Calculated properties

At the G0W0@ωB97X-D3(BJ)//ωB97X-D3(BJ) level, gaseous SeO2Cl2 (name: dichlorodioxoselenium) shows a binding energy of occupied level 1 counted down from the HOMO, degenerate levels counted once of 12.3 eV, a binding energy of occupied level 2 counted down from the HOMO, degenerate levels counted once of 12.4 eV, a binding energy of occupied level 3 counted down from the HOMO, degenerate levels counted once of 12.7 eV, a binding energy of occupied level 4 counted down from the HOMO, degenerate levels counted once of 13.1 eV, a binding energy of occupied level 5 counted down from the HOMO, degenerate levels counted once of 13.1 eV and a binding energy of occupied level 6 counted down from the HOMO, degenerate levels counted once of 13.7 eV.
According to r²SCAN, a near-interface Ga dangling bond (3 × N back bonds) with SH added, SiO₂ on polar GaN faces (0.7 Å into the GaN from interface 1, the Ga face, (0001), of GaN against SiO2) (remark: one site in one model; shallow levels aren't counted; a lower structure may be missing; the passivant also bonds to other atoms; a nearby site is lower; a lower state of another sort isn't counted; its depth differs with its charge) has a stable charge state at the VBM of GaN of 2 e and a stable charge state for the Fermi level at the GaN conduction band minimum of 0.00 e.
According to r2SCAN+rVV10, an N atom (in C6H18N3Ta; bonded to 2 C and Ta; one of 3 alike) of the adsorbed product of the step O-Ta(NMe2)4* + H → O-Ta(NMe2)3* + HNMe2 (earlier: Ta(NMe2)5 binds at O-H and loses NMe2 as HNMe2) on α-cristobalite SiO2(101) with 4.9 single silanols per nm² (coverage 0.61 per nm²) (remark: the product may have lower forms) has a bond distance R(N–C) of 1.45 Å, a bond distance R(N–Ta) of 1.97 Å and a height relative to the topmost heavy atom of the surface before adsorption of 3.2 Å.
At the PBEsol level, Cr at the fcc Rh Σ5 (310)[001] symmetric tilt GB (one solute atom per 0.91 nm²) (remark: the same calculation in r2SCAN missed its lab check) shows a segregation energy at the most stable site, relative to a substitutional site in bulk Rh (negative = favorable segregation) of -0.14 eV.
According to harmonic transition-state theory on r2SCAN+rVV10//rev-vdW-DF2, HCOOH(ads) → HCOO(ads) + H(ads) on acetylacetonate-covered Ru(0001) (2.5 ligands/nm²) (1.59 nm² cell, acac: acetylacetonate) (remark: the same calculation in rev-vdW-DF2 missed its lab check on clean surfaces' barriers; any barrier to entering the layer is left out) has a log10 of the reactive sticking probability at 300 °C, assuming no blocking by the layer of -0.2.
At the PBEsol on r2SCAN geometries level, vacancy-mediated Hf diffusion in Al1 Os1 (space group Pm3̄m, no. 221) (on Al's site, paired with a vacancy of Al) (remark: the same calculation in r2SCAN missed its lab check) shows an activation energy for diffusion with a frozen-in vacancy concentration of 4.10 eV.
According to rev-vdW-DF2 on r2SCAN+rVV10 geometries, one Ne atom in amorphous Y₂Si₂O₇ network (at one cell's bottleneck, in a ring of 3 Y, 2 Si and 5 O atoms, centred 1.42 Å from the nearest atom of the undisturbed glass, closest contact Ne to O 2.32 Å) (remark: not checked against measurements; a learned potential made the glass; bonds of the glass change) has a permeation energy barrier ΔE_perm (top of the easiest pathway through the glass, with the free gas as zero) of 1.58 eV and an E_TS − E_min for diffusion (TS: highest point of the easiest path through the glass, min: lowest-energy site) of 1.44 eV.
According to ωB97M-V/C-PCM//B3LYP-D4, the aqueous Si–Ge oxidation reaction between H₂O₂ and the Si(OH)₃–Ge(SiH₃)₃ molecular cluster model of SiGe (3 further explicit waters, etchant at 1 mol/L, an alternative to the lowest path found, multistep oxidation) (remark: this method missed its lab check; ωB97M-V's barriers for Ge and SiGe are far above those from measured etch rates) has an activation free energy at 25 °C (largest rise from the reactants or any earlier minimum) of 101.8 kJ/mol.
According to RPBE//r2SCAN+rVV10, the ligand transfer F* + Sn(acac)2 → acac* + SnF(acac), which hands acac to a top Hf atom (originally bonded to 5 F and 1 O) on a-HfO₂ with 6.7 F/nm² (1.19 nm² cell) (remark: not checked against measurements; one patch of a glass that a learned potential made; the surface is metastable, as it has a lower form) has an E(most strongly bound state found) − E(separated reactants) of -0.41 eV and a ΔE_r from the lowest-energy bound state found to the separated products of -0.01 eV.
At the LAK on r2SCAN geometries level, a Zn atom (bonded to 4 O; 3.89 Å from the defect) at interstitial H (charge -1; as a hydroxyl; nearest metals Zn at 2.4 Å, In at 2.6 Å, In at 2.7 Å, Ga at 2.9 Å and Zn at 2.9 Å) in amorphous multicomponent oxide with In, Ga and Zn cations in a mole ratio of 1:1:2 (remark: such values missed their lab check; a learned potential made the glass; it may ionize in a larger cell; metals trap two of the electrons, and in HSE06 such forms are almost never as stable as charge +1; includes a lasting rearrangement of the glass) shows a ⁶⁷Zn C_Q of -28.7 MHz.
According to ωB97M-V/SMD//B3LYP-D4, Ga–N bond cleavage in GaCl₂(H₂O)-NH₂ (a cluster model of GaN) by HBr in aqueous solution (3 further explicit waters, etchant at 1 mol/L, its parts already together, a path on which the metal first binds the new group) (remark: this method missed its lab check; the change with temperature is unreliable; the metal has fewer neighbors than in many solids, so may react far more easily than its film; the metal may hold too few waters; ωB97M-V's barriers on metals are below measured ones) has a log10 k (Eyring, per bond, k in s⁻¹, 80 °C, 1 M preassociated etchant) of 5.7.
According to RPBE, a regular Si-Si bond near the SiO₂/Si(001) interface (model 2) (1.9 Å into the Si from interface 1, total charge 0, reaction: Si-Si + HF → Si-F + H-Si) (remark: one path at one site in one model; an end point may not be fully relaxed; not checked against measurements) has an E_TS − E(site⁰) − E(HF, gas) of 1.87 eV and a FS energy referenced to the separated reactants, neutral site and gas-phase HF of -0.15 eV.
At the HSE06 on r2SCAN geometries level, a Ga atom (bonded to 4 O; 3.58 Å from the defect) at interstitial H (charge -1; as a hydroxyl; nearest metals Ga at 2.4 Å, Ga at 2.8 Å, Zn at 2.8 Å, In at 2.9 Å and In at 3.1 Å) in amorphous multicomponent oxide with In, Ga and Zn cations in a mole ratio of 2:3:1 (remark: such values missed their lab check; a learned potential made the glass; it may ionize in a larger cell; metals trap two of the electrons, and in HSE06 such forms are almost never as stable as charge +1; includes a lasting rearrangement of the glass) shows a gallium-71 quadrupolar coupling C_Q of -13.5 MHz.
According to HSE06, Hg incorporated on the Si sublattice in 4H-SiC (4H polytype, charge +1, spin 3/2, on the hexagonal site of Si, about C3v symmetry, nucleus: Si with 4 C at 1.86 to 1.88 Å, 1.86 Å from the atom with the most spin, mean of 3 alike, the higher in isotropic coupling's size of 2 such) (remark: the isotropic part lacks core polarization) has a ²⁹Si HFC A_xx (principal value of smallest magnitude) of 5.83 MHz, an intermediate-magnitude principal value of the ²⁹Si hyperfine tensor of 6.86 MHz and a largest-magnitude principal value of the ²⁹Si hyperfine tensor of 6.89 MHz.
At the HSE06 on r2SCAN geometries level, an In atom (bonded to 6 O; 3.82 Å from the defect) at an O vacancy (charge +2; the missing O was bonded to 3 In and 1 Ga; nearest metals In at 2.3 Å, Ga at 2.4 Å, In at 2.6 Å, In at 2.8 Å and In at 3.8 Å) in a-In-Ga-O (cation ratio In:Ga = 1:1) (remark: such values missed their lab check, which had only other elements; a learned potential made the glass) shows a C_Q(¹¹⁵In) of -82 MHz.
At the one-shot HSE06 on r2SCAN+rVV10 orbitals and geometries level, a free-standing (001) film of 6 cation layers cut from antipolar orthorhombic (Pbca) ZrO2 (indexed on a 10.1 × 5.3 × 5.1 Å cell, bare, doped with 2 Y for Zr and 1 O vacancy per 53 Å² cell, dopants in the second cation layer) (remark: not checked against measurements; the k-mesh can miss a band edge) shows an ionization energy of the surface near the dopants of 8.55 eV, an ionization potential on the side away from the dopants of 7.46 eV, an electron affinity of the surface near the dopants of 3.77 eV, an electron affinity (E_vac − E_C), far face of 2.68 eV and a computed VBM–CBM gap (counting any surface states) of 4.8 eV.